DFT results

Crystal & Space group & Case & Theory & Work function [eV] \\
\hline
InAl5 & P4/mmm & (110) surface, 6.3 Å film & DFT (LDA) & 4.56 \\
ScTe4 & - & thin film exposing the (100) face, ~13 Å thick, outermost Te replaced by S & hybrid DFT (HSE06) & 5.58 \\
VTi2Se6 & C2/m & freestanding sheet, 1-layer-thick film & HSE06+D3(BJ) & 6.02 \\
Al2AgV(110) slab & P4/mmm & 7.8 Å thin film & DFT (PBEsol) & 4.44 \\